Computed values

[DFT (r2SCAN)] cubic Cu4PdEr (space group F-43m): K0 = 138 GPa
[DFT (r2SCAN)] tetragonal Al2Ir2Mn2TaHf (space group P-4m2): average partial charge on hafnium by Bader partitioning = 1.51 e, average partial charge on tantalum by Bader partitioning = 1.14 e, average partial charge on manganese by Bader partitioning = 0.05 e, average partial charge on iridium by Bader partitioning = -2.95 e, average partial charge on aluminum by Bader partitioning = 1.57 e
[DFT (r2SCAN)] In5GaBi (space group P4/mmm): occupation n_4p per Ga atom = 2.1, Ga 4p-band center vs. EF (occupied states) = -3.66 eV, occupation n_6s per Bi atom = 1.8, Bi 6s-band center vs. EF (occupied states) = -10.69 eV, occupation n_6p per Bi atom = 3.0, Bi 6p-band center vs. EF (occupied states) = -2.89 eV
[r2SCAN shifted to the HSE06 gap] 3C-SiC (space group F-43m): α_direct at λ = 589 nm = 0.00 per μm, theoretical maximum power conversion efficiency of a 0.5 μm thick solar cell from direct absorption = 0.0 %